Simulation summary

Crystal & Symmetry & Theory & Calculated band gap [eV] \\
\hline
AlLaCaGeN$_{4}$ & I$\bar{4}$, No. 82 & HSE06 hybrid DFT & 4.13 \\
ordered ZrGe$_{0.75}$Si$_{0.25}$ & Pmm2, No. 25 & HSE06 hybrid DFT & 0.00 \\
ScTlO$_{2}$ & R$\bar{3}$m, No. 166 & HSE06 hybrid DFT & 1.44 \\
ZnB2O4 & R-3 & HSE06 hybrid DFT & 7.05 \\